PBEsol run on ZrTiCu4In2 in P4/mmm finished: volume per atom = 15.3 A^3/atom
HSE06 run on Rh₉Ta₂Zr in P3̄m1, no. 164, ε_[112̄0] = +1%, uniaxial finished: DOS near E_F (about ±0.4 eV) = 0.413 states/eV per atom, strain energy = 1.821 meV atom⁻¹, uniaxial stress (tension positive) = 4.048 GPa
HSE06 run on Sc2GaAlN4 in P4/mmm finished: calculated E_gap = 1.53 eV
PBEsol run on YGe₃ in Cmcm, no. 63, (010) in-plane biaxial strain of +1.6% finished: lattice parameter a = 4.054 Å, cell length b = 20.49 Å, c lattice constant = 3.938 Å, density ρ = 6.229 g/cm³, average distance from each atom to its closest neighbor = 2.618 Å, shortest Y–neighbor distance in the first coordination shell = 2.951 Å
LDA run on CuCo₂Nb in Fm3̄m, no. 225, with the lattice vectors of NbCo₂Al finished: magnetic moment = 0.00 μB per atom
r2SCAN run on TiNbZrN₃ in P3̄m1, no. 164 finished: volume per atom = 10.7 A^3/atom
DD-RSH-CAM run on Ti2Sn3C5 in R3m finished: calculated E_gap = 1.47 eV
LDA+U run on ordered Mg₀.₈Zn₀.₂S₀.₆Se₀.₄ in R3m, no. 160, (0001) in-plane biaxial strain of -0.5% finished: calculated E_g^dir = 2.449 eV
SevenNet-0 (machine-learned potential) run on RbK2ReO4 in I-4, at 10 GPa finished: volume per atom = 16.6 A^3/atom
PBEsol+SOC run on Ni₃Fe in I4/mmm, no. 139 finished: magnetic moment = 1.13 μB per atom [lab value: Fe0.25Ni0.75 (Pm-3m): saturation moment per atom = 1.22 μB (single crystal, 300 K, atomically ordered, volume magnetization)]
HSE06 run on BaCO3 in R3m, -0.5% biaxial strain in the (0001) plane finished: calculated E_gap = 6.29 eV
HSE06 run on Bi₂ZrCa in R3̄m, no. 166 finished: heat of formation = -0.70 eV/atom